First-principles data

We ran rev-vdW-DF2 on the band of the C-H stretch of CH bonded to two C and Ru (mixed with the antisymmetric C-H stretch of CH3 bonded to C; one mode per cell) at the reacting site after the step O-H* + Ru(EtCp)(dmpd) → O-Ru(dmpd)* + EtCpH (dmpd = 2,4-dimethylpentadienyl) on α-cristobalite SiO₂(101) slab bearing 4.9 single silanols (≡Si-OH) per square nanometer of surface (1.6 nm² supercell) (remark: such values missed their lab check in r2SCAN+rVV10; the product may have lower forms) and found that its harmonic wavenumber is 3030 cm-1.